Calculated properties

Within HSE12, a sheet of Mg3H4Si2O9 in P31m (2 layers) is found to have a theoretical band gap of 1.26 eV.
V3PN in Cmcm was studied in vdW-DF3-opt1, where its theoretical band gap equals 0.00 eV. Experimentally, it has a band gap of 0 eV (filled Re3B type, a metal, no gap).
an AlAg(100) slab in C2/m, monoclinic (12.2 Å film) was studied in r2SCAN+D3(BJ)+SOC, where its theoretical band gap equals 0.00 eV.
Within HSE, a BeNaP(100) slab in P4/nmm, tetragonal (11.2 Å film) is found to have a theoretical band gap of 1.98 eV.
BeHgCd3STe4 in Pm, monoclinic was studied in r2SCAN0, where its theoretical band gap equals 1.93 eV.
a CoTi5(10-10) slab in P63/mmc, hexagonal (14.1 Å film) was studied in HSE, where its theoretical band gap equals 0.00 eV.
PtNiBa2O6 in P3m1, trigonal was studied in GW (G₀W₀@PBEsol), where its theoretical band gap equals 2.23 eV.
Within r²SCAN, the (100) surface of Ag2Cu5 in I4/mmm (5.5 Å film) is found to have a theoretical band gap of 0.00 eV.
a layered perovskite RuSr2O4(001) slab (6.3 Å film) was studied in PBEsol+DMFT, where its theoretical band gap equals 0.00 eV.
a CdO(0001) slab in P63/m, hexagonal (3.7 Å film) was studied in HSE, where its theoretical band gap equals 2.85 eV. Measurements on bulk CdO (Fm-3m) find an optical gap of 2.1 eV (mostly optical data, may exceed electronic gap).
Within r²SCAN, the (010) surface of GaNbO4 in Pnc2 (4.7 Å film) is found to have a theoretical band gap of 4.00 eV.
Within GGA-PBEsol, the (100) surface of RbMgSb in P4/nmm (17.0 Å film) is found to have a theoretical band gap of 0.89 eV.